{"compound": "ZnPbSn₂O₆", "space_group": "R3, No. 146", "method": "DFT-PBEsol", "orientationally averaged effective hole mass (harmonic average) [m_0]": 1.740}